{"formula": "alpha-copper metavanadate", "sg": "P-1", "case": "(100) slab, 13.3 Å thick", "xc": "r²SCAN+D3(BJ)", "remark": "doubtful", "magnetic moment [μB per atom]": 0.1}
{"formula": "L12 Ni3Pd", "sg": "Pm-3m", "case": "(111) slab, 6.3 Å thick", "xc": "r²SCAN", "magnetic moment [μB per atom]": 0.8}
{"formula": "CaMnSi", "sg": "P4/nmm", "xc": "PBE+D2", "magnetic moment [μB per atom]": 0.7}
{"formula": "RuCoNi", "sg": "P3m1", "case": "(11-20) slab, 3.9 Å thick", "xc": "GGA-PBE", "magnetic moment [μB per atom]": 0.9}
{"formula": "cubic antiperovskite Mn3AgN", "xc": "PBE+rVV10L", "magnetic moment [μB per atom]": 2.0}
{"formula": "Cs4NaLiCo2F12", "sg": "R3m", "xc": "PBE0", "magnetic moment [μB per atom]": 0.4}
{"formula": "MoWMn2Co4P4", "sg": "Pm", "xc": "GGA-PBE", "magnetic moment [μB per atom]": 0.5}
{"formula": "FeI2 (iron(II) iodide)", "sg": "P-3m1", "case": "free-standing 2D crystal, 3-layer stack", "xc": "DFT-LDA", "remark": "not the ground state", "magnetic moment [μB per atom]": 1.3}
{"formula": "RhCu", "sg": "P-6m2", "xc": "GGA-PBE", "magnetic moment [μB per atom]": 0.2}
{"formula": "CoFe", "sg": "Pm-3m", "case": "(110) slab, 11.9 Å thick", "xc": "GGA-PBEsol", "magnetic moment [μB per atom]": 2.2}
{"formula": "BaSrMn2O6", "sg": "P-6m2", "xc": "PBE+U", "remark": "not the ground state", "magnetic moment [μB per atom]": 0.6}
{"formula": "RuNiCu", "sg": "I4mm", "case": "(110) surface, 7.3 Å film", "xc": "GGA-PBE", "magnetic moment [μB per atom]": 0.3}
{"formula": "Sr2FeO4", "case": "slab cut parallel to the (001) plane, film thickness ~12 Å, plane indexed on the ordered lattice", "xc": "GGA-PBE", "magnetic moment [μB per atom]": 0.5}
{"formula": "La2NiS4", "sg": "I4/mmm", "xc": "r²SCAN", "magnetic moment [μB per atom]": 0.2}
{"formula": "MnFeNi6", "sg": "Fm-3m", "xc": "GGA-PBEsol", "magnetic moment [μB per atom]": 1.2}
{"formula": "Fe5Ni", "sg": "Cmmm", "case": "(010) surface, 7.8 Å film", "xc": "AM05", "magnetic moment [μB per atom]": 2.2}